Task: estimate the PBEsol result for substitutional B on Si sites at the (011) twin boundary in C54 TiSi₂ (0.88 solute atoms per nm², with a the shortest axis and c the longest) (remark: not checked against measurements).
Answer: segregation energy from the same sort of site in bulk TiSi₂ (negative if bound) at the most stable site -0.54 eV